According to HSE06 on r²SCAN geometries, a Ga atom (neighbours O at 1.80, 1.81, 1.87 and 1.88 Å; nearest metal Zn at 2.91 Å; 2.34 Å from the defect) at interstitial H (charge +1; as a hydroxyl; nearest metals Ga at 2.3 Å, Ga at 2.7 Å, Zn at 2.7 Å, In at 2.8 Å and Zn at 3.0 Å) in a-InGaZnO4 (cooling rate 270 K/ps) (remark: such values missed their lab check; a learned potential made the glass) has a ⁷¹Ga quadrupolar coupling constant C_Q of -10.7 MHz and a ηQ of 0.49. According to r²SCAN, a Ga atom (neighbours O at 1.80, 1.85 and 1.87 Å; H at 1.61 Å; nearest metal In at 3.02 Å; 1.61 Å from the defect) at an O vacancy holding two H (charge 0; as two H on metals; the missing O was bonded to 1 In and 2 Ga; nearest metals Ga at 1.8 Å, In at 2.2 Å, Ga at 2.5 Å, Ga at 2.9 Å and Ga at 3.5 Å) in amorphous ternary oxide containing indium and gallium in a mole ratio of 3 to 1 (remark: such values missed their lab check; a learned potential made the glass) has a ⁷¹Ga quadrupolar coupling constant C_Q of 13.9 MHz and a ηQ of 0.61. At the LAK on r²SCAN geometries level, a Ga atom (bonded to 4 O at 1.80 to 1.93 Å) in amorphous ternary oxide containing indium and gallium in a mole ratio of 1 to 1 (no defects, quench #2) (remark: such values missed their lab check; a learned potential made the glass; the sign means little, as η is near 1) shows a ⁷¹Ga quadrupolar coupling constant C_Q of -22.1 MHz. At the r²SCAN level, a Ga atom (bonded to 4 O at 1.82 to 1.92 Å) in amorphous In-Ga-Zn oxide (In:Ga:Zn = 1:3:2) (defect-free, quenched sample 2) (remark: such values missed their lab check; a learned potential made the glass) shows a ⁷¹Ga quadrupolar coupling constant C_Q of -10.5 MHz and a ηQ of 0.62.